Computed values

The band of the rock of CH3 bonded to C (the 2nd highest in wavenumber of 3 such; 3 modes per cell) at the reacting site before the step O-H* + O-Hf(NEtMe)3* → (O)2Hf(NEtMe)2* + HNEtMe (earlier: Hf(NEtMe)4 binds at O-H and loses NEtMe as HNEtMe) on amorphous SiO2 surface with 4.1 OH groups per nm² (1.5 nm² cell) was studied in PBEsol (remark: such values missed their lab check in r2SCAN+rVV10; one small patch, and a learned potential made the glass), where its intensity-weighted band center in the harmonic approximation equals 871 cm^-1.

Within r²SCAN+rVV10, the surface obtained by adsorbing 7.5 HCl per nm² on bare a-HfO2 (1.20 nm² cell) (remark: a rebuilt layer, which a real surface needn't reach; from a provisional projection; one patch of a glass that a learned potential made) is found to have an average ICOHP of the Cl-Hf bonds for added Cl coordinated to 2 Hf of -3.09 eV and an ICOBI_avg (Cl–Hf) for added Cl with 2 Cl–Hf bonds of 0.46.

Within ωB97M-V/SMD//B3LYP-D4 with no outer waters, the aqueous conversion of [Hf(C6H4O2)(OH)3(H2O)]⁻ (distorted octahedral, singlet, ligand bound by 2 phenolic O) to [Hf(C6H4O2)(OH)3(H2O)2]⁻ (pentagonal bipyramidal, singlet, ligand bound by 2 phenolic O) (balanced by liquid water; ligand, in any protonation state: catecholate) (remark: not checked against measurements) is found to have a standard Gibbs free energy change at 25 °C of 21.0 kJ/mol.

Within HSE06 (relaxed in HSE06), amorphous indium zinc oxide (1:2 In:Zn) with one O replaced by N (at an O site originally bonded to Zn at 1.88 Å, In at 2.03 Å, In at 2.05 Å) (remark: a learned potential made the glass; not checked against measurements, and a related check on crystals missed; one site in one model) is found to have an O vacancy filling energy relative to ½N2 (q = 0 empty, q = -1 filled, EF at the CBM, negative if exothermic) of 1.02 eV and an O vacancy filling energy relative to ½N2 (q = +2 empty, q = -1 filled, EF at the CBM, negative if exothermic) of -0.12 eV.

an isolated K⁰–Rh⁰ atom pair (lowest electronic state found, spin-unrestricted) was studied in scalar-relativistic r²SCAN, where its N↑ − N↓ at 0.25 Å separation equals 2, its N↑ − N↓ at 0.3 Å separation equals 2, its N↑ − N↓ at 0.35 Å separation equals 4, its N↑ − N↓ at 0.4 Å separation equals 2, its N↑ − N↓ at 0.45 Å separation equals 0.00 and its N↑ − N↓ at 0.5 Å separation equals 0.00.

Within r²SCAN+rVV10//rev-vdW-DF2, AlH3 adsorbed on Al/Ir-terminated IrAl(110) (remark: the same calculation in rev-vdW-DF2 missed its lab check; a bond is so stretched that an adsorbate may be little more than its pieces) is found to have an adsorption energy (negative values indicate binding) of -4.31 eV and a ΔE_form with Al(s) and H2(g) as reference states of -2.77 eV.

Within r²SCAN+rVV10, Na adatom on a free-standing GaS monolayer containing a single top-layer S vacancy (where it lands from above) is found to have a QB(Na) of 0.90 e, a Hirshfeld spin population of Na, N↑ − N↓ of 0.01 Bohr magnetons, a M_tot of 1 Bohr magnetons and a minimum Na–S separation of 2.71 Å.

the gas-phase dissociative electron attachment e⁻ + BMe2(OH2) → BMe(OH2) + CH3⁻ was studied in CCSD(T)//ωB97X-D3(BJ) (remark: not checked against measurements; a ligand is only loosely held, with no true bond), where its thermodynamic energy threshold E_thr at 0 K equals 3.02 eV.

The reaction [C6H5N]H* + Hf(NMe2)4 → [C6H5N]Hf(NMe2)3* + HNMe2 (Hf(NMe2)4 = tetrakis(dimethylamido)hafnium) at a full inhibitor layer of aniline (bound by aniline + OH* → C6H6N* + H2O; 2.7 per nm²), less one molecule per cell, on native oxide of molybdenum, modeled as amorphous MoO3 with 4.1 OH per nm² (1.46 nm² cell) was studied in optB88-vdW//r²SCAN+rVV10 (remark: not checked against measurements; one patch of a glass that a learned potential made), where its ΔE, separated reactants → adsorbed products equals -1.73 eV and its energy of the separated products relative to the separated reactants equals -0.94 eV.

The reaction AsH3 → AsH2* + H* on OH-terminated amorphous Al2O3 (7.2 OH nm⁻²) (1.11 nm² cell, gas at 10 Pa) was studied in transition-state theory on rev-vdW-DF2//r²SCAN+rVV10 (remark: this method missed its lab check on sticking probabilities; one patch of a glass that a learned potential made; the slab has a lower form; with estimated vibrations), where its log k (base 10, k in s⁻¹) for the surface reaction from the adsorbed state at 250 °C equals -4.8.

beta-ZrSi was studied in rev-vdW-DF2, where its ΔfH at T = 298 K within the harmonic approximation equals -0.934 eV per atom.

N substituting for O (N_O) in wurtzite ZnO (net spin 1 μB at charge 0 and 0 μB at charge -1) was studied in HISS (remark: this level is far from its measurements; this method missed its lab check), where its charge-state transition level (0/−1) referenced to the VBM equals 1.99 eV and its charge-state transition level (0/−1) under the CBM equals 1.47 eV. When ZnO (P63mc) is measured, the defect level above the valence band is 1.45 eV (single crystal, for N, deep acceptor, N on O site, charge transition level, excitation photoluminescence) and the defect level above the valence band is 180 meV (for N, acceptor, photoluminescence).